1. Hg2ZnMgS4 (I-42m): GLLB-SC electron effective mass 0.17 m_e
2. Sn2Pb2TeSSe2 (Pm): DFT-PBEsol bulk modulus 39 GPa
3. AuAlSe2 (I-42d): DFT (r2SCAN) lowest optical phonon at the zone centre (negative if imaginary) -28.85 cm⁻¹
4. Al2SiO5 (Cmcm): DFT-PBEsol formation energy -2.93 eV/atom [observed: Al2SiO5 (sillimanite, Pnma): formation enthalpy = -619.8 kcal/mol (298 K)]
5. Zn2Rh2CaB (P4/mmm): DFT (r2SCAN) resistivity times mean free path, ρλ (along c) 14.95 10⁻¹⁶ Ω m²
6. Mg2SnGeN4 (Pmn21), -1.5% uniaxial strain along [100]: DD-RSH-CAM theoretical smallest direct gap 3.374 eV
7. ordered Mg0.2Zn0.8Se (R3m): r2SCANh theoretical smallest direct gap 2.595 eV
8. Cs2Ge2O3 (R-3m): MACE-MPA-0 (machine-learned potential) (remark: without LO-TO splitting) highest zone-center phonon 638 cm-1
9. In2NAs (P3m1), -1.5% biaxial strain in the (10-10) plane: hybrid DFT (HSE06) theoretical band gap 0.00 eV
10. ZnPbS2 (Pmn2_1), on the lattice of HgZnS2: SCAN (remark: doubtful: a control may not isolate what it is meant to, or may not be quite as described) theoretical band gap 1.03 eV
11. AuCrLu2C (P4/mmm), at 4 GPa: hybrid DFT (HSE06) theoretical band gap 0.00 eV
12. In2Ga3As4Bi (I-4m2): DFT-PBEsol volume 26.5 Å³/atom
13. Al2GaP3 (I-4m2), at 2 GPa: DFT (LDA) volume 19.7 Å³/atom
14. Ga2In5N3As4 (R3m): DFT (r2SCAN) volume 21.1 Å³/atom
15. Al3GaSb3As (Pmm2): LAK formation energy -0.30 eV/atom
16. WRuNi2 (I4/mmm): DFT (r2SCAN) resistivity from phonons at 300 K (in the basal plane) 41.64 μΩ cm, resistivity from phonons at 300 K (along c) 33.09 μΩ cm, electron-phonon coupling constant λ 0.581, electrons' mean free path at 300 K 3.206 nm
17. Zn5Sr (F-43m): DFT (r2SCAN) density of states within about 0.2 eV of the Fermi level 0.347 states/eV per atom
18. RbC2N2Br (C2/m), on the lattice of KC2N2Br: hybrid DFT (HSE06) (remark: doubtful: the cell isn't fully relaxed) theoretical band gap 6.94 eV
19. MgBaPO4F (C2/c): DFT-PBEsol bulk modulus 88 GPa
20. TeO2 (C2), -1.5% biaxial strain in the (100) plane: PET-OMAD-S+D3(BJ) (machine-learned potential) (remark: doubtful: it relaxed to a cell whose proportions differ from the given one's by over 8%) energy relative to the unstrained cell 1.787 meV/atom, mean in-plane stress, positive in tension -1.347 GPa
21. Sn3GeSi2 (Imm2): DFT (LDA) (remark: without LO-TO splitting) highest zone-center phonon 358 cm-1
22. Cu5Ag (P4/mmm), +0.75% uniaxial strain along [110]: DFT (r2SCAN) lattice constant a 2.682 Å, lattice constant c 10.40 Å, density 9.448 g/cm³, mean distance to the nearest neighbour 2.520 Å, shortest distance from Cu to its first shell of neighbours 2.486 Å, longest distance from Cu to its first shell of neighbours 2.737 Å
23. Zn2Hg2MgTe5 (I-4m2): DFT-PBEsol bulk modulus 44 GPa
24. Ge5SSe3Te (I4mm): rVV10 electron effective mass 0.24 m_e